Calculated properties

GGA-PBEsol run on rhombohedral AgScRbCsF6 in R3 (remark: doubtful: the cell and its end members may not have kept one structure) finished: energy of mixing from Rb2ScAgF6 and Cs2ScAgF6 in the R-3 structure = 2.282 meV/atom